First-principles data

## TaCrN2 (P-6)
SevenNet-0 (machine-learned potential) results
second-order elastic constant C44: 21.97 GPa
ω_max(Γ) of the simulation cell: 661.4 cm⁻¹

## ordered Hf₀.₅Ti₀.₅N(11-20) (P-6m2, hexagonal), 9.1 Å thin film
PBEsol results
mean nearest-neighbor separation: 2.079 Å
geometric slab thickness excluding atomic radii: 7.606 Å
shortest nearest-neighbor distance: 1.954 Å

## Mg5ZnO6 (C2/m), (100) surface, 12.7 Å film
PBEsol results
conduction band minimum below the vacuum level: 1.9 eV

## CrB-type CaSi(001) (Cmcm, orthorhombic), 3.9 Å thin film
revPBE+D3(BJ) results
work function φ: 2.6 eV

## ordered W₀.₅Mo₀.₅S₁.₂₅Se₀.₇₅, point defect I_Se (site 2 of 3) in a sheet, I doping level: 16.7%
LDA results
calculated maximum bandgap in the neighbourhood of the Fermi energy: 1.056 eV
calculated gap between the highest occupied and lowest unoccupied levels: 0.130 eV

## ordered In₀.₈₇₅Ga₀.₁₂₅N (P3m1, trigonal), neutral point defect V_In (site 1 of 7), cell size N_atoms = 48
SCAN results
remark: doubtful: the moment doesn't fit the electron count, so bands are partly filled on this k-mesh
M_tot per cell: 3.117 μ_B
maximum atom-resolved spin moment: 0.542 μ_B

## ZrTiSi2O8 (P3)
RPBE results
V/N: 20 Å³/atom

## Nb1 O8 Si2 Y1 (I-4m2, tetragonal), point defect Ga_Si (site 1 of 2), Ga doping level: 25%
PBE results
M_tot per cell: 0.999 μ_B
maximum atom-resolved spin moment: 0.119 μ_B

## Al1 Mn3(110) (Fm-3m, cubic), 8.1 Å thin film
LDA results
remark: not the ground state; doubtful
work function φ: 4.9 eV

## TaW2C3 (P-6m2), neutral W vacancy, 24-atom cell
r²SCAN results
density of states within about 0.4 eV of the Fermi energy: 0.352 states/eV per atom

## ordered Ta₀.₅Nb₀.₅WSe₃S (Pm, monoclinic)
GFN1-xTB (tight binding) results
density of states within about 0.4 eV of the Fermi energy: 0.494 states/eV per atom
mixing enthalpy with respect to Pmm2 TaNbW₂Se₈ and Pmm2 TaNbW₂S₈: -17.50 meV atom⁻¹

## HfZrS4 (P21/m)
PBE+D3(BJ) results
remark: doubtful
CBM effective mass: 0.59 m_e

## In2GaAl2As5 (Cm), (010) surface, 8.4 Å film
PBE results
mean nearest-neighbor separation: 2.507 Å
geometric slab thickness excluding atomic radii: 7.041 Å
shortest nearest-neighbor distance: 2.451 Å

## Au1 Cu3 Pb2 Zr3 (P-62m, hexagonal)
SevenNet-l3i5 (machine-learned potential) results
remark: doubtful: the cell and its end members may not have kept one structure
mixing enthalpy with respect to P-62m Zr₃Cu₄Pb₂ and P-62m Zr₃Au₄Pb₂: -40.14 meV atom⁻¹

## Co1 Ge1 Ni1 Si1(001) (P2₁/m, monoclinic), 5.9 Å thin film
optB88-vdW results
density of states within about 0.2 eV of the Fermi energy: 0.671 states/eV per atom

## Nb1 O4 Y1(001) (P2/c, monoclinic), 5.3 Å thin film
RPBE results
conduction band minimum below the vacuum level: 2.7 eV